At the PBEsol level, NbPd2 in I4/mmm, No. 139 shows a density of states within about 0.2 eV of the Fermi energy of 0.717 states/eV per atom and a Fermi velocity averaged over the Fermi surface of 3.253 10⁵ m/s.

According to r²SCAN+SOC, InGaAsSb in P4mm, No. 99 ((001) plane strained biaxially by -0.75%) has a density of states within about 0.2 eV of the Fermi energy of 0.339 states/eV per atom, a Fermi velocity averaged over the Fermi surface of 8.431 10⁵ m/s, a total energy per atom referenced to zero strain of 1.069 meV atom⁻¹ and a ⟨σ∥⟩ (tension positive) of -0.805 GPa.

At the r²SCAN+rVV10 level, YCuAg in Cmcm shows a density of states within about 0.2 eV of the Fermi energy of 0.571 states/eV per atom.

At the PBEsol level, Au3Li in P4/mmm, No. 123 (fixed Au3Zn cell) shows a density of states within about 0.2 eV of the Fermi energy of 0.299 states/eV per atom, a free-carrier plasma energy averaged over all directions of 7.762 eV, a bare in-plane plasma frequency ωp,ab of 7.705 eV, an intraband plasma frequency ωp (E ∥ c) of 7.874 eV, a ⟨ρλ⟩ (orientational average) of 9.530 10⁻¹⁶ Ω m² and an ab-plane ρ × λ of 9.475 10⁻¹⁶ Ω m².

According to HSE12s, TiNbN2 in Pmm2, No. 25 has a density of states within about 0.2 eV of the Fermi energy of 0.465 states/eV per atom and a Fermi velocity averaged over the Fermi surface of 3.333 10⁵ m/s.

At the HISS level, MoW3 in P4/mmm, No. 123 shows a density of states within about 0.2 eV of the Fermi energy of 0.329 states/eV per atom and a Fermi velocity averaged over the Fermi surface of 5.861 10⁵ m/s.

At the HSE06 level, YSc2Au3 in P4/mmm, No. 123 shows a density of states within about 0.2 eV of the Fermi energy of 0.509 states/eV per atom.

At the LDA level, ZnSe in Fm-3m (+3% biaxial strain in the (001) plane) shows a density of states within about 0.2 eV of the Fermi energy of 0.356 states/eV per atom, a Fermi velocity averaged over the Fermi surface of 4.947 10⁵ m/s, a total energy per atom referenced to zero strain of 14.73 meV atom⁻¹ and a ⟨σ∥⟩ (tension positive) of 4.120 GPa.